DFT results

- CuAuAl2Se4 (I-4, #82): PET-OMAD-S (machine-learned potential) (remark: doubtful: the cell and its end members may not have kept one structure) energy relative to the composition-weighted average of CuAlSe2 and AuAlSe2 in their I-42d forms 0.911 meV atom⁻¹
- Ga8NAs7 (R3, #146): MGGAC calculated Eg 0.00 eV
- 2H-WS2 (P63/mmc), Zr substituting for W, 1 in 8: r2SCAN+rVV10 (remark: doubtful) M_tot per cell 0.312 Bohr magnetons, maximum atom-resolved spin moment 0.050 Bohr magnetons
- LaNiZn (P-62m, #189): DFT (r2SCAN) E_form -0.37 eV atom⁻¹
- CaY2O4 (Cmcm, #63): mBJ conduction-band effective mass 0.92 mₑ
- HfWSi (Pnma, #62), Mo incorporated on the W sublattice, 12.5% Mo doping: DFT-PBEsol density of states within about 0.4 eV of the Fermi energy 0.405 states/eV per atom
- CdSn3O4 (P21/m, #11), neutral O vacancy (site 4 of 4), 32-atom simulation cell, with respect to the elemental phases: r2SCAN+rVV10 energy of formation 4.18 eV
- Sr2In3Bi2 (C2/m), (100) surface, 11.2 Å film: rVV10 (remark: doubtful: it includes the strain energy of another functional's geometry) surface energy σ 0.43 J/m²
- ZrBrCl (P21/m, #11), 2D form, 2 ML: r2SCAN+D3(BJ)-ATM electron affinity 4.03 eV
- ordered Cd0.2Zn0.8O (I-4, #82): DFT (r2SCAN) conduction-band effective mass 0.14 mₑ
- Ca2Cu4Zn3Al (P-4m2): DFT-PBEsol density of states within about 0.4 eV of the Fermi energy 0.433 states/eV per atom
- NbNi5 (F-43m), Au substituting for Ni (16-fold site), 5% Au: hybrid DFT (HSE06) density of states within about 0.4 eV of the Fermi energy 0.464 states/eV per atom
- InAl5As6 (C2, #5): hybrid DFT (HSE06) calculated width of the largest electronic gap close to EF 2.107 eV, calculated energy gap between occupied and unoccupied states 2.107 eV
- YScIr(001) (Pnma, #62), 12.8 Å thin film: vdW-DF-C09 (remark: doubtful: it includes the strain energy of another functional's geometry) surface energy σ 1.57 J/m²
- GaAlNAs (Cm, #8), neutral Al vacancy (next to 3 N), cell size N_atoms = 36: vdW-DF2 density of states within about 0.4 eV of the Fermi energy 0.195 states/eV per atom
- Sr2ScGaO5 (Cm), Al substituting for Ga, 1 in 4: DFT (r2SCAN) a 8.232 Å, lattice parameter b 15.06 Å, c lattice constant 5.704 Å, average of the 4 shortest interatomic distances from the doping site 1.781 Å, relative variation of the volume per atom -0.749 %
- Mg5Sc6Al (Cmmm, #65), neutral Sc vacancy (next to 1 Al, 7 Mg and 6 Sc), 36-atom simulation cell, with respect to the elemental phases: r2SCAN+rVV10 (remark: doubtful: it includes the strain energy of another functional's geometry) energy of formation 1.69 eV
- CaTiN2 (Pmmn, #59): r2SCAN+rVV10 E_form -1.70 eV atom⁻¹
- ZrNi6Si6 (P6/mmm): LAK calculated Eg 0.00 eV
- Y4PtZn2Al(11-20) (R-3m, #166), 7.5 Å thin film: hybrid DFT (HSE06) calculated Eg 0.00 eV
- full-Heusler MnCo2Si, Ge incorporated on the Mn sublattice, substituted fraction x = 1/8: DFT (r2SCAN) density of states within about 0.4 eV of the Fermi energy 0.287 states/eV per atom, spin polarization near EF 80.92 %, M_tot per cell 37 Bohr magnetons, maximum atom-resolved spin moment 3.214 Bohr magnetons
- Sc4IrNiCu2 (R-3m, #166), Pt incorporated on the Ni sublattice, substituted fraction x = 1/4: DFT (r2SCAN) a 4.548 Å, c lattice constant 22.29 Å, average of the 8 shortest interatomic distances from the doping site 2.814 Å, relative variation of the volume per atom 0.813 %
- NaAg2SbBr6 (R3, #146), neutral Br vacancy (site 1 of 2), 30-atom simulation cell, with respect to the elemental phases: hybrid DFT (HSE06) (remark: doubtful: it includes the strain energy of another functional's geometry) energy of formation 2.22 eV
- Sc8MnFeAl6 (I4/mmm, #139): PET-OMat-S (machine-learned potential) E_form -0.36 eV atom⁻¹